Simulation summary

rev-vdW-DF2 on r2SCAN+rVV10 geometries predicts that the reaction Si-OH + H2 → Si-H + H2O of one molecule with one Si-OH bond in a-SiO2 with OH:Si = 1:6 (Si36O75H6 cell) (at the bond with the lowest transition state found) (remark: barely checked against measurements; the glass is a bond-switching model; probably about 0.2 eV too low, to judge by coupled cluster on molecules) has an activation barrier (from the molecule's lowest state beside the bond) of 2.04 eV.
GGA-PBEsol predicts that vacancy-compensated ZB Ga0.75Sc0.25N (4.17% of cation sites and 4.17% of N sites vacant) (stress-free, one quasi-random Ga34Sc12N46 cell) has a lattice constant a of 4.599 Å.
ωB97M-V//ωB97X-D3(BJ) gives H⁺ elimination from IrH3⁺ in vacuum to yield IrH2 (remark: not checked against measurements) a dissociation energy at 0 K of 7.72 eV.
LAK ΔSCF on r2SCAN geometries gives a Zn atom (neighbours O at 1.93, 1.94 and 2.05 Å; H at 1.66 Å; nearest metal Zn at 2.92 Å; 1.66 Å from the defect) at interstitial H (charge -1; as H on metal; nearest metals Zn at 1.7 Å, In at 2.0 Å, In at 2.6 Å, Zn at 3.0 Å and Ga at 3.1 Å) in amorphous multicomponent oxide with In, Ga and Zn cations in a mole ratio of 5:1:6 (remark: not checked against measurements; a learned potential made the glass; usually not the lowest form at this charge; without the cell's charged background, about 0.2 eV higher per unit of positive charge) a core-level Zn 2p binding-energy shift (relative to its element's mean in the defect-free film) of 0.14 eV.
BEEF-vdW on rescaled rev-vdW-DF2 geometries predicts that substitutional In (Si site, 2.6 Å deep) in Si-terminated RhSi(011) (MnP prototype) (axes b < a < c) (remark: the same calculation in rev-vdW-DF2 missed its lab check on pure metals) has a substitution energy (In taken from gaseous InH3 minus 3/2 H2, Si returned to solid Si) of -0.31 eV and a segregation energy (from the like site 4.2 Å deep, negative if this site is favored) of -0.40 eV.
r2SCAN+rVV10 predicts that the 12-cation-layer α-Al2O3(10-10) slab (corundum, R-3c) in vacuum (indexed on a 4.8 × 4.8 × 13.0 Å cell, with 3 H2O taken up on each face per 62 Å² cell) (remark: not checked against measurements) has a change from the bulk in the spacing between cation layers 1 and 2 (counted from the surface, mean of both faces) of 3.7 %, a change from the bulk in the spacing between cation layers 2 and 3 (counted from the surface, mean of both faces) of 0.9 %, a change from the bulk in the spacing between cation layers 3 and 4 (counted from the surface, mean of both faces) of 0.0 %, a change from the bulk in the spacing between cation layers 4 and 5 (counted from the surface, mean of both faces) of -0.1 %, a change from the bulk in the spacing between cation layers 5 and 6 (counted from the surface, mean of both faces) of 0.0 % and a change from the bulk in the spacing between cation layers 6 and 7 (counted from the surface, mean of both faces) of 0.1 %.
a collision-limit estimate on ωB97M-V//PBE0-D3(BJ) gives the gas-phase reaction SiMe(NH2)3 → Si(NH2)3 + Me (remark: not checked against measurements) a log10 of an upper bound on the high-pressure rate constant in s⁻¹ (200 °C) of -25.6, a log10 of an upper bound on the high-pressure rate constant in s⁻¹ (300 °C) of -17.9 and a log10 of an upper bound on the high-pressure rate constant in s⁻¹ (400 °C) of -12.5.
ωB97M-V//ωB97X-D3(BJ) predicts that the gas-phase dissociation LaCl3(OMe2) → LaCl3 + Me2O (remark: not checked against measurements) has a bond dissociation energy at 0 K of 1.21 eV.